## hexagonal lanthanum(III) oxide (P-3m1), La-site Mn, charge -1, spin 5/2, about C3v symmetry, nucleus: La with 7 O at 2.33 to 2.79 Å, 3.42 Å from the atom with the most spin, mean of 3 alike
hybrid DFT (HSE06) results
remark: hardly checked against measurements for such a metal; the isotropic part lacks core polarization
¹³⁹La Fermi contact hyperfine coupling: 1.35 MHz
axial component T of the ¹³⁹La A-tensor (A∥ = a_iso + 2T): 0.24 MHz